First-principles data

* Cd2Pb2BiAs3 (C2), on the lattice of Cd2Sn2BiAs3: PBEsol density of states within about 0.2 eV of the Fermi energy 0.106 states/eV per atom
* IrRuSrO6 (P312, trigonal): HSE06 (remark: doubtful) calculated band gap E_g 1.5 eV
* WMo2 (Cmmm): r2SCAN lattice parameter a 4.465 Å, b lattice parameter 13.39 Å, c 3.156 Å, D_calc 13.22 g/cm³, average nearest-neighbor distance ⟨d_NN⟩ 2.733 Å
* NaAlS2 (P-4m2): HSE06 V/N 23 Å³ per atom
* Al2CdBa2O6 (C2/m, monoclinic): PBEsol+D3(BJ) formation enthalpy -2.5 eV/atom
* Ta2GeC (P63/mmc, hexagonal): PBEsol single-crystal elastic constant C33 317.4 GPa, single-crystal elastic constant C44 190.4 GPa, Poisson's ratio (Hill) 0.289, aggregate compressional wave velocity V_P 5.295 km/s, polycrystalline shear wave velocity 2.882 km/s, Debye temperature from elastic constants 397.8 K
* RuAgZnSn (F-43m): HSE06 V/N 16 Å³ per atom
* InNi4Zr (F-43m, cubic): MS-B86bl density of states within about 0.2 eV of the Fermi energy 0.815 states/eV per atom
* MgPb2SSe2 (Cmc21): r2SCAN formation enthalpy -0.9 eV/atom
* Hg5MgSe4Te2 (P3m1, trigonal), (0001) biaxial strain, ε_∥ = +2%, ε_⊥ = 0: r2SCAN energy relative to the unstrained structure 7.716 meV atom⁻¹, average of the two in-plane principal stresses (tension taken as positive) 1.909 GPa
* CuBS2 (I-42d, tetragonal), (110) biaxial strain, ε = +1%: r2SCAN (remark: without LO-TO splitting) highest-frequency Γ mode without LO–TO splitting 648 cm-1
* Ni3Ti4 (P6/mmm, hexagonal): vdW-DF3-opt1 density of states within about 0.2 eV of the Fermi energy 0.976 states/eV per atom
* CoFeCrSi (F-43m, cubic): PBEsol+SOC calculated band gap E_g 0.0 eV
* ZnCoAuHf (F-43m, cubic): PET-OMat-S (machine-learned potential) (remark: not the ground state) Voigt–Reuss–Hill shear modulus 20.76 GPa, E_VRH 59.39 GPa, single-crystal elastic constant C11 147.7 GPa, single-crystal elastic constant C12 138.4 GPa, single-crystal elastic constant C44 49.17 GPa, Poisson's ratio (Hill) 0.430
* LiFeCl4 (Cmmm): r2SCAN (remark: doubtful: it relaxed to a cell whose proportions differ from the given one's by over 8%) V/N 21 Å³ per atom
* Ga2In4Sb3As3 (P3m1, trigonal): HSE06 calculated band gap E_g 0.0 eV
* Cr2Pt3 (I4/mmm): HSE06 (remark: doubtful: it relaxed to a cell whose proportions differ from the given one's by over 8%) density of states within about 0.2 eV of the Fermi energy 0.569 states/eV per atom, spin polarization near the Fermi level 48.60 %, highest spin magnetic moment among all atomic sites 3.496 μB
* Ga2NbSn3N2 (P3m1, trigonal): HSE06 calculated band gap E_g 0.0 eV
* NbNi2Al (P4/mmm): PBEsol formation enthalpy -0.5 eV/atom
* PbSn2Si (P-6m2, hexagonal), constrained to the Sn2GeSi lattice: HSE12s density of states within about 0.2 eV of the Fermi energy 0.145 states/eV per atom
* ordered In0.8Al0.2N (Imm2, orthorhombic), -1.2% axial strain in the [010] direction: B1WC calculated band gap E_g 1.0 eV
* ordered AgBr0.2I0.8 (I4/mmm, tetragonal), (110) biaxial strain, ε = -2%: DSH+SOC calculated band gap E_g 2.2 eV
* beta-platinous iodide: PBEsol (remark: doubtful) orientationally averaged refractive index in the long-wavelength limit 3.434
* IrLu (P63/mmc, hexagonal), -2.4% axial strain in the [0001] direction: r2SCAN density of states within about 0.2 eV of the Fermi energy 0.945 states/eV per atom, ⟨v_F⟩ 3.914 10⁵ m/s, σ_uniaxial (tensile > 0) -2.284 GPa
* ordered LiCl0.75Br0.25 (Pm-3m, cubic), (001) biaxial strain, ε = +1.2%: HSE06 calculated band gap E_g 7.2 eV
* Nb3TiS5Se3 (P3m1, trigonal): rVV10 formation enthalpy -1.1 eV/atom
* ScAlN2 (R3m): r2SCAN (remark: without LO-TO splitting) highest-frequency Γ mode without LO–TO splitting 706 cm-1
* CsBi2F7 (Cmmm), at 7.5 GPa: r2SCAN lowest optical phonon frequency at Γ (imaginary shown as negative) -133.3 cm-1, relative permittivity ε_r (electronic contribution, averaged over directions) 2.852, orientationally averaged refractive index in the long-wavelength limit 1.689
* W2S3O3 (C2/m, monoclinic): r2SCAN V/N 21 Å³ per atom
* TiMoIr3Co3 (P-4m2): r²SCAN+rVV10 formation enthalpy -0.3 eV/atom
* Zn3HgSeTe3 (R3m, rhombohedral), pressure: 3 GPa: r2SCAN V/N 27 Å³ per atom
* GaCo2La (R-3m, rhombohedral): MACE-MPA-0 (machine-learned potential) (remark: doubtful: it relaxed to a cell whose proportions differ from the given one's by over 8%) single-crystal elastic constant C44 21.46 GPa, Poisson's ratio (Hill) 0.309, aggregate compressional wave velocity V_P 4.290 km/s, polycrystalline shear wave velocity 2.257 km/s, Debye temperature from elastic constants 283.6 K